Simulation summary

| Crystal | Space group | Case | Functional | Remark | Calculated band gap [eV] |
|---|---|---|---|---|---|
| BiK₂Rb(112̄0) | P6̄m2, hexagonal | 15.4 Å film | HISS+SOC | doubtful: the gap is so narrow that the bands may be crossed or inverted | 0.09 |